First-principles data

transition-state theory on r2SCAN+rVV10 (no better than guessing on published processes) gives the initial uptake of MoCl5 after the inhibitor 1-hexyne (100 Pa; a layer with a one-molecule gap in each cell wherever it stays) on bare Mo(110) vs. amorphous Si3N4 (4.3 nm⁻² NH2, 4.3 nm⁻² NH) (p_precursor = 10 Pa) (remark: this method missed its lab check on sticking probabilities; first steps on ideal surfaces, not a film's selectivity; one patch of a glass that a learned potential made; the slab has a lower form; this approach missed its lab check on selectivity; uptake on Mo(110) is rough; uptake on Si3N4 may be too high) a log10 of the Mo(110)/Si3N4 uptake rate ratio at 250 °C of 0.0.